Computed values

an SnS-type monolayer of SnS, at +4% strain along the zigzag axis with the other axis held, relaxed from a polar start by HSE06 on r²SCAN+rVV10 geometries (remark: not checked against measurements) -> in-plane electric polarisation (P_2D) 324 pC/m, effective charge per metal atom averaged over the polar displacement 4.0 e
monolayer GeS in the SnS structure, +4% in-plane biaxial strain, relaxed starting from a polar phase by HSE06 on r²SCAN+rVV10 geometries (remark: not checked against measurements) -> in-plane electric polarisation (P_2D) 521 pC/m, effective charge per metal atom averaged over the polar displacement 3.6 e